First-principles data

Calculations on MgCa₅Te₅S in Cm with DFT (PBEsol) (remark: doubtful) yield an electron effective mass m* of 0.36 m_0. Calculations on La2ScAlO6 in C2/m with DFT (PBEsol) yield an electron effective mass m* of 0.95 m_0. Calculations on OCl₂ in I4₁/amd with r²SCAN+D3(BJ) yield an electron effective mass m* of 0.80 m_0. With r2SCAN meta-GGA, we obtain for C-type lutetium disilicate (sheared by +2.25% between the [001] and [010] axes) an electron effective mass m* of 0.48 m_0. Calculations on SiO₂ (silicon(IV) oxide) in P2₁ (sheared by +1.5% between the [100] and [010] axes) with MS0 yield an electron effective mass m* of 0.56 m_0. In the lab, SiO2 (amorphous) shows an electron mass of 0.5 m_e (film, tunnelling effective mass, thermally grown thin oxide, Fowler-Nordheim tunnelling). With r2SCAN meta-GGA, we obtain for a sheet of WMoO6 (-0.8% biaxial strain in its plane) an electron effective mass m* of 0.48 m_0. Calculations on Mg2Al2Se5 in P-3m1 with HSE06+D3 yield an electron effective mass m* of 0.20 m_0. With HSE06 hybrid DFT, we obtain for GaNa₂BO₄ in I4̄ an electron effective mass m* of 0.44 m_0. With LAK, we obtain for Cd₂Mg₂RbKCs₂Sb₄ in Fmm2 (+2.4% [100] uniaxial strain, lateral dimensions fixed) an electron effective mass m* of 0.18 m_0. Calculations on Al₅InAsSb₅ in P3m1 with DFT (PBEsol) yield an electron effective mass m* of 0.07 m_0. With rev-vdW-DF2, we obtain for CCl₂F₂ (R-12) in Fdd2 (pressure: 4 GPa) an electron effective mass m* of 2.21 m_0. Calculations on RuPbO₃ in P2₁/m (pressure: 4 GPa) with HSE06+D3 (remark: doubtful) yield an electron effective mass m* of 1.15 m_0. With MVS, we obtain for SiC in P3m1 (+0.75% shear strain between [11-20] and [0001]) (remark: doubtful) an electron effective mass m* of 0.35 m_0. In the lab, unstrained SiC (alpha, wurtzite, P63mc) shows an electron mass of 0.6 m_e (300 K). With r²SCAN+D3(BJ), we obtain for CH₈N₄O₄Te in P1̄ ((100) plane strained biaxially by +2%, remaining dimensions unchanged) an electron effective mass m* of 1.01 m_0. Calculations on ZrTiO₄ (zirconium titanate) in Pmmm (+2.4% uniaxial deformation along [010]) with DFT (PBEsol) (remark: doubtful) yield an electron effective mass m* of 1.00 m_0. Calculations on ZnHgMg₃Te₅ in R3m with DFT (PBEsol) yield an electron effective mass m* of 0.08 m_0.